r²SCAN+U gives Rb2GaNpBr6 [P21/c] a Np-site μ_spin magnitude (incl. SOC) of 3.65 μB and a total spin moment (SOC included) of 3.88 μB per formula unit.